Calculated properties

1. In5As2Sb3 (R3m), +1.5% biaxial strain in the (11-20) plane: r2SCAN E_strain 4.045 meV/atom, average of the two in-plane principal stresses (tension taken as positive) 1.355 GPa
2. COTi2 (P4/mmm): PBEsol lowest q = 0 optical phonon frequency ν_opt (minus sign if imaginary) 246.8 1/cm